First-principles data

With PET-MAD-S 1.6+D3(BJ) (machine-learned potential), we obtain for Mg2Cd3S3Se2 [R3m, no. 160] a shear modulus (Hill average) of 17.20 GPa, a Young's modulus (Hill average) of 46.79 GPa, an elastic constant C11 of 83.02 GPa, an elastic constant C12 of 43.83 GPa, an elastic constant C13 of 38.79 GPa and an elastic constant C33 of 94.64 GPa.